Simulation summary

1. hexagonal Zr3CN2 (P-6m2), neutral vacancy on the Zr sublattice (site 3 of 4), supercell size: 36 atoms, reference: pure elements: BEEF-vdW (remark: doubtful: it includes the strain energy of another functional's geometry) formation enthalpy 7.65 eV
2. trigonal B3P2Sb (P3m1), neutral vacancy on the B sublattice (site 5 of 6), supercell size: 48 atoms, reference: pure elements: PBEsol (remark: doubtful) formation enthalpy 3.08 eV
3. hexagonal Sr2PdCuAs2 (P-6m2), neutral Pd on the Cu site, supercell size: 24 atoms, reference: pure elements: PBEsol (remark: doubtful) formation enthalpy -0.39 eV
4. tetragonal Y5Sc3 (P4mm), neutral native Y interstitial, in the yttrium-rich limit, using a cell of 32 atoms: PBEsol formation enthalpy 1.61 eV
5. monoclinic ZrAu6Ag (C2/m), neutral vacancy on the Ag sublattice, supercell size: 32 atoms, reference: pure elements: r2SCAN+SOC (remark: doubtful: it includes the strain energy of another functional's geometry) formation enthalpy 0.86 eV
6. triclinic MgPt2Pd8 (P-1), neutral Pd on the Pt site, supercell size: 33 atoms, reference: pure elements: HSE06 (remark: doubtful: it includes the strain energy of another functional's geometry) formation enthalpy 0.03 eV
7. cubic RhCoZnAl (F-43m), neutral vacancy on the Al sublattice, supercell size: 32 atoms, reference: pure elements: HSE06 (remark: doubtful: it includes the strain energy of another functional's geometry) formation enthalpy -0.02 eV
8. tetragonal Pd9Ni2Au (P4/mmm), neutral vacancy on the Au sublattice, supercell size: 48 atoms, reference: pure elements: MACE-MPA-0 (machine-learned potential) formation enthalpy 1.40 eV
9. cubic V6AlGe (Pm-3), neutral vacancy on the Ge sublattice, supercell size: 32 atoms, reference: pure elements: r2SCAN formation enthalpy 4.80 eV
10. tetragonal Ca2ScPt4Al3 (P-4m2), neutral Sc on the Al site (8-fold site), supercell size: 30 atoms, reference: pure elements: PET-OMAD-S (machine-learned potential) formation enthalpy 0.41 eV
11. tetragonal V2PdCu (P4/mmm), neutral vacancy on the Cu sublattice, supercell size: 32 atoms, reference: pure elements: LDA (remark: doubtful: it includes the strain energy of another functional's geometry) formation enthalpy 2.21 eV
12. rhombohedral Ti2Cr2C3N (R-3m), neutral vacancy on the Ti sublattice, supercell size: 32 atoms, reference: pure elements: r2SCAN+rVV10 (remark: doubtful: the cells may be in different spin or electronic states, so their differences needn't come from the stated change) formation enthalpy 3.19 eV
13. tetragonal ScHf2Al9 (P4/mmm), neutral B interstitial, supercell size: 24 atoms, reference: pure elements: r2SCAN+SOC (remark: doubtful: it includes the strain energy of another functional's geometry) formation enthalpy 1.38 eV
14. rhombohedral HgZn2S3 (R3), neutral vacancy on the S sublattice (site 1 of 4), supercell size: 24 atoms, reference: pure elements: PET-OMat-S (machine-learned potential) formation enthalpy 1.57 eV
15. rhombohedral CsZn2BO3Cl2 (R32), neutral native B interstitial, supercell size: 36 atoms, reference: pure elements: r2SCAN+rVV10 (remark: doubtful: it includes the strain energy of another functional's geometry) formation enthalpy 3.17 eV
16. monoclinic Mg2Cd3HgS6 (Cm), neutral vacancy on the S sublattice (next to 2 Cd, 1 Hg and 1 Mg), supercell size: 36 atoms, reference: pure elements: LDA (remark: doubtful: it includes the strain energy of another functional's geometry) formation enthalpy 2.64 eV
17. YCuAl2 (C2/m), neutral Al vacancy, 36-atom cell, from the pure elements: PBEsol formation enthalpy 2.13 eV
18. trigonal In2AlAs3 (P-3m1), neutral Al on the As site (next to 6 In), supercell size: 24 atoms, reference: pure elements: HSE06 (remark: doubtful: it includes the strain energy of another functional's geometry) formation enthalpy 0.87 eV
19. tetragonal SrIrSi (P4/nmm), neutral H interstitial, supercell size: 24 atoms, reference: pure elements: r2SCAN formation enthalpy -0.62 eV
20. Ba5Ag2Sn (Fmmm), neutral Ba vacancy (site 1 of 3), 32-atom cell, from the pure elements: PBEsol formation enthalpy 0.83 eV
21. monoclinic Nb2Mo4IrAl (Pm), neutral vacancy on the Nb sublattice (site 1 of 2), supercell size: 32 atoms, reference: pure elements: LDA (remark: doubtful: it includes the strain energy of another functional's geometry) formation enthalpy 3.64 eV
22. SrAuZnGa2 (I-4m2), neutral Au vacancy, 25-atom cell, from the pure elements: BEEF-vdW (remark: doubtful: it includes the strain energy of another functional's geometry) formation enthalpy 1.07 eV
23. monoclinic In2Ga3P2Sb3 (Cm), neutral vacancy on the P sublattice (next to 3 Ga and 1 In), supercell size: 30 atoms, reference: pure elements: PBEsol+D3(BJ) (remark: doubtful: it includes the strain energy of another functional's geometry) formation enthalpy 2.28 eV
24. monoclinic RuRhTe4 (P2_1/c), neutral Rh on the Ru site, supercell size: 24 atoms, reference: pure elements: r2SCAN formation enthalpy -0.11 eV
25. tetragonal Sc2AgGa (P4/mmm), neutral Ag on the Sc site, supercell size: 32 atoms, reference: pure elements: HSE06 (remark: doubtful: it includes the strain energy of another functional's geometry) formation enthalpy 0.96 eV
26. monoclinic In2GaP2As (Cm), neutral P on the As site, supercell size: 36 atoms, reference: pure elements: HSE06 (remark: doubtful: it includes the strain energy of another functional's geometry) formation enthalpy 0.03 eV
27. In3Ga4AsSb6 (Cm), neutral Ga vacancy (site 3 of 4), 42-atom cell, from the pure elements: PBEsol (remark: doubtful) formation enthalpy 2.04 eV
28. tetragonal Sr2MnFeO6 (P4/mmm), neutral Mn on the Fe site, supercell size: 40 atoms, reference: pure elements: OFR2 (remark: doubtful: it includes the strain energy of another functional's geometry) formation enthalpy -1.41 eV
29. rhombohedral Zr4NbN5 (R-3m), neutral vacancy on the Zr sublattice (site 1 of 2), supercell size: 30 atoms, reference: pure elements: PBEsol formation enthalpy 3.25 eV
30. monoclinic Mg3IrZn8 (Cm), neutral vacancy on the Mg sublattice (next to 1 Ir, 3 Mg and 12 Zn), supercell size: 36 atoms, reference: pure elements: r2SCAN formation enthalpy 1.12 eV
31. tetragonal SnSi9 (I-4), neutral vacancy on the Sn sublattice, in the tin-rich limit, using a cell of 40 atoms: r2SCAN (remark: doubtful) formation enthalpy 3.88 eV
32. trigonal Ni2Au3CuSn6 (P-3m1), neutral Au on the Sn site (site 3 of 3), supercell size: 36 atoms, reference: pure elements: HSE06 (remark: doubtful: it includes the strain energy of another functional's geometry) formation enthalpy 0.92 eV